Simulation summary

With r2SCAN, we obtain for the (110) surface of SrCu4Zn2 [P21/c] a surface formation energy of 0.9 J/m^2.